DFT results

(010) MnP-type platinum monosilicide surface, 5.4-Å-thick slab / PET-OMAD-S (machine-learned potential) / surface energy per unit area 1.67 J m-2